Within DFT-r2SCAN, K$_{i}$ in alpha-AlF$_3$ in R$\bar{3}$c, #167 (remark: this charge state isn't settled) is found to have a nearest-neighbour K–F distance, charge state 0 of 2.29 angstrom.
K$_{i}$ in fluorite CaF$_2$ was studied in DD-RSH-CAM (remark: this charge state isn't settled), where its nearest-neighbour K–F distance, charge state +1 equals 2.40 angstrom.